At the r²SCAN+U+rVV10 level, monoclinic ordered W0.6Mo0.4Cl3 (C2/m) shows a mass density of 4.38 g/cc and an energy relative to competing phases of 27 meV atom⁻¹.